When a neutral Ni vacancy (site 1 of 2) in Ni2GaGeO6 (R3) (40-atom cell) is calculated with r²SCAN, the average nearest-neighbor outward relaxation at the defect site is 0.105 angstrom and the largest displacement of a host atom is 0.232 angstrom.
We ran PBEsol on In2PAs (No. 31) and found that its average volume per atom is 26.8 Å³/atom.
We ran PBEsol on a slab cut parallel to the (100) plane of BaZrN2 (roughly 10 Å in thickness, outermost Ba sites occupied by Pb) and found that its IP is 4.03 eV.
We ran HSE06 on a slab cut parallel to the (0001) plane of TaNb2Co9 (thickness t ≈ 12 Å (ordered-cell indices), Pt substitution at the outermost Co sites) (remark: doubtful) and found that its work function φ is 5.38 eV.
When Sc4Mo4B3C3 (P-1) is calculated with r²SCAN, the mean bond length at the B site for 2-fold coordination is 2.116 angstrom.
We ran PBEsol on Cu-site Li in Cu6MnO8 (No. 139) (1 out of 12) (remark: doubtful) and found that its substitution energy is -2.21 eV.
When a neutral C vacancy (site 6 of 7) in Sn2Si6C7Ge (R3m) (48-atom cell) is calculated with PBEsol, the DOS near EF (about ±0.4 eV) is 0.152 states/eV per atom.
When Se-site Sb in K2Sc2Bi2Se (No. 139) (1 out of 5) is calculated with TM, the DOS near EF (about ±0.4 eV) is 0.306 states/eV per atom.